| Crystal | Symmetry | Case | Method | Remark | Emission FWHM at 300 K for hole capture in charge state +1 [eV] |
|---|---|---|---|---|---|
| InAlP2 | P-4m2 | interstitial Ta | DD-RSH-CAM | a lower state may be missing; this method missed its lab check on levels | 0.23 |